Simulation summary

At the PBEsol level, the band of the O-H stretch of OH bonded to Si (one mode per cell) at the reacting site after the step O-H* + O-SiMe2(NMe2)* → (O)2SiMe2* + HNMe2 (earlier: SiMe2(NMe2)2 binds at O-H and loses NMe2 as HNMe2) on amorphous SiO<sub>2</sub> surface model (OH coverage = 4.1 nm⁻²) (in-plane cell area of 1.5 nm²) (remark: not checked against measurements; one small patch, and a learned potential made the glass; the product may have lower forms; rough, from few k-points) shows a sum of the two in-plane components of the infrared intensity per cell of 160 km/mol.
At the rev-vdW-DF2 level, the band of the rock of PH2 bonded to Si (one mode per cell) at the reacting site after the step PH3(g) → PH2* + H* (at the two atoms of one dimer (bare Si and bare C)) on clean, 2×1-reconstructed (001) face of silicon (in-plane cell area of 2.4 nm²) (remark: not checked against measurements; the product may have lower forms) shows an absolute IR intensity A per cell (E-field perpendicular to the surface) of 0.1 km/mol.
According to PBEsol, the band of the antisymmetric Si-Cl stretch of Cl bonded to Si (one mode per cell) at the reacting site after the step SiH2Cl2(g) → SiHCl2* + H* (at two bonded surface atoms (bare Ge and bare Ge)) on otherwise H-terminated Ge(110) (in-plane cell area of 1.4 nm²) (remark: not checked against measurements; the product may have lower forms) has an absolute IR intensity A per cell (E-field perpendicular to the surface) of 0.0 km/mol.
At the r2SCAN+rVV10 level, the band of the skeletal bend at Hf bonded to F and six O (mixed with the skeletal bend at W bonded to five F and two O; the 2nd highest in wavenumber of 4 such; one mode per cell) at the reacting site after the step O-H* + WF6 → O-WF5* + HF on hydroxylated monoclinic HfO2(-111), with 2.3 terminal OH and 2.3 bridging OH per nm² (1.3 nm² cell) (remark: not checked against measurements; the product may have lower forms) shows an absolute IR intensity A per cell (E-field perpendicular to the surface) of 2.0 km/mol.
At the rev-vdW-DF2 level, the band of the rock of NH2 bonded to Al (mixed with the wag of NH2 bonded to Al; the lower in wavenumber of 2 such; 4 modes per cell) at the reacting site after the step N-H* + HfCl4 → N-HfCl3* + HCl on AlN(10-10) with NH<sub>2</sub> and H coadsorbed one per site on all first-layer Al and N atoms respectively (in-plane cell area of 0.9 nm²) (remark: not checked against measurements; the product may have lower forms; less sure, as it couples to atoms that were held) shows an absolute IR intensity A per cell (E-field perpendicular to the surface) of 1.6 km/mol.
At the PBEsol level, the band of the wag of NH2 bonded to Si (one mode per cell) on amorphous Si<sub>3</sub>N<sub>4</sub> surface carrying 4.3 × 10¹⁴ NH<sub>2</sub>/cm² and 4.3 × 10¹⁴ NH/cm² (in-plane cell area of 1.2 nm²) (remark: not checked against measurements; one small patch, and a learned potential made the glass; less sure, as it couples to atoms that were held; rough, from few k-points) shows a sum of the two in-plane components of the infrared intensity per cell of 400 km/mol.
According to HSE06-D3(BJ), the band of the rock of CH3 bonded to Si (mixed with the bend of OH bonded to two Al; the 2nd highest in wavenumber of 3 such; 2 modes per cell) at the reacting site after the step O-H* + SiMe3Cl → O-SiMe3* + HCl on hydroxylated α-Al<sub>2</sub>O<sub>3</sub>(0001) (15.3 bridging OH/nm²) (in-plane cell area of 1.4 nm²) (remark: not checked against measurements; the product may have lower forms) has an absolute IR intensity A per cell (E-field perpendicular to the surface) of 14 km/mol.
At the r2SCAN+rVV10 level, the band of the N-H stretch of hydrogen-bonded NH3 bonded to Ga (mixed with the N-H stretch of hydrogen-bonded NH2 bonded to Ga; the highest in wavenumber of 3 such; 3 modes per cell) on GaN(0001) with Ga on-top site coverages θ(NH<sub>2</sub>) = 0.75 and θ(NH<sub>3</sub>) = 0.25 (in-plane cell area of 1.0 nm²) (remark: not checked against measurements; the slab has an unscreened polarization field) shows an absolute IR intensity A per cell (E-field perpendicular to the surface) of 0.6 km/mol.